Formula  System  Functional  Remark  Arrhenius activation energy for product desorption into the gas phase at 250 °C [eV]  250 °C desorption rate constant of the gaseous product, as log10(k/s⁻¹)
amorphous HfO2 with 6.7 OH per nm², carrying the product of O-H* + MoOF4 → O-MoOF3* + HF  reaction MoOF3* + H2 → MoHOF2* + HF, 1.19 nm² cell, gas at 10 Pa  transition-state theory on rev-vdW-DF2//r2SCAN+rVV10  not checked against measurements; one patch of a glass that a learned potential made; the precursor's own reaction is doubtful; with estimated vibrations  0.43  12.0